Simulation summary

Task: estimate the HSE06 hybrid DFT result for SrMnSi2O6 in C2/c.
Answer: largest absolute integrated magnetization in any Mn atomic sphere 4.27 μB

Q: What does r²SCAN+U give for Y2ZnCrO6 in P-1?
A: The 4d orbital population per Y atom (occupied states) is 1.2, the occupied Y 4d band center relative to the valence band maximum is -3.45 eV, the 3d orbital population per Zn atom (occupied states) is 9.9, the occupied Zn 3d band center relative to the valence band maximum is -4.79 eV, the 3d orbital population per Cr atom (occupied states) is 3.9 and the occupied Cr 3d band center relative to the valence band maximum is -3.11 eV.

Task: estimate the r2SCAN meta-GGA result for FeIr3 in P4/mmm.
Answer: 3d orbital population per Fe atom (occupied states) 6.5, occupied Fe 3d band center relative to the Fermi level -3.51 eV, 5d orbital population per Ir atom (occupied states) 7.9 and occupied Ir 5d band center relative to the Fermi level -3.76 eV

Task: estimate the r2SCAN meta-GGA result for Rb2Sn(PO4)2 in P-3.
Answer: nearest-neighbour bond length d(P–O) 1.52 angstrom, nearest-neighbour bond length d(Sn–O) 2.04 angstrom and nearest-neighbour bond length d(Rb–O) 2.85 angstrom

Q: What does r²SCAN+U give for Mn(VO)2(PO4)2·4H2O in I4/m?
A: The m_n* parallel to the (001) plane is 46 m_0 and the electron effective mass along the c axis is 16 m_0.

Task: estimate the r2SCAN meta-GGA result for LiLu(CN2)2 in Pbcn.
Answer: a-axis electron effective mass 1.0 m_0, effective mass of electrons along the crystallographic b axis 1.5 m_0 and electron effective mass along the c axis 1.9 m_0

Q: What does r2SCAN meta-GGA give for CaPdVO5 in P-1?
A: The 4d orbital population per Pd atom (occupied states) is 8.1, the occupied Pd 4d band center relative to the valence band maximum is -2.98 eV, the 3d orbital population per V atom (occupied states) is 3.0, the occupied V 3d band center relative to the valence band maximum is -4.38 eV, the 2p orbital population per O atom (occupied states) is 4.9 and the occupied O 2p band center relative to the valence band maximum is -3.53 eV.

Task: estimate the r²SCAN+rVV10 result for ZrSn2F8 in C2/m.
Answer: nearest-neighbour bond length d(Zr–F) 2.02 angstrom and nearest-neighbour bond length d(Sn–F) 2.09 angstrom